First-principles data

## interstitial O at the Σ7 (21-30) twin boundary in WC-type TaN, most stable site, one solute atom per 0.90 nm²
r2SCAN results
nearest Ta neighbour distance from the O solute: 2.17 Å
nearest N neighbour distance from the O solute: 2.73 Å
Bader charge of the O solute: -1.36 e
V_Vor(O solute): 12.7 Å³